Computed values

Task: estimate the r2SCAN+rVV10 result for Co2Ga5Sr(100) surface (Immm) (d_slab = 4.0 Å).
Answer: surface energy γ 1.33 J/m²

Q: What does AM05 give for Bi substituting for As (site 3 of 3) in Ga7P2As5 (I-4m2) (1 in 10) (remark: doubtful: it includes the strain energy of another functional's geometry)?
A: The ΔE_sub is 1.27 eV.